- monoclinic InGa4AlP4Sb2 (Cm): SOGGA mixing enthalpy with respect to Cm In5AlP4Sb2 and Cm Ga5AlP4Sb2 7.580 meV/atom
- In2Ga3AlP4Sb2 (Cm): DFT (PBEsol) mixing enthalpy with respect to Cm In5AlP4Sb2 and Cm Ga5AlP4Sb2 9.504 meV/atom